When the (201) surface of Li6MgTe4 in P42/nmc is calculated with r²SCAN, the E<sub>surf</sub> is 0.28 J/m².
When a BeCd<sub>2</sub>MgS<sub>4</sub>(010) slab in Pc, No. 7 is calculated with r2SCAN+rVV10, the E<sub>surf</sub> is 0.57 J/m².
When a tetragonal O<sub>3</sub>SrTi(103) slab is calculated with r²SCAN, the E<sub>surf</sub> is 1.25 J/m².
When a CoFeZr(211) slab in Imma, No. 74 is calculated with r²SCAN, the E<sub>surf</sub> is 2.33 J/m².